Calculated properties

[DFT (r2SCAN)] Li1 Pa2 Pu1 S4 (P2/m): mean Bader charge (Li) = 0.91 e, mean Bader charge (Pa) = 1.70 e, mean Bader charge (Pu) = 1.52 e, mean Bader charge (S) = -1.46 e
[DFT (r2SCAN)] double perovskite Sr2GdIrO6: mean Bader charge (Sr) = 1.62 e, mean Bader charge (Gd) = 2.08 e, mean Bader charge (Ir) = 2.05 e, mean Bader charge (O) = -1.23 e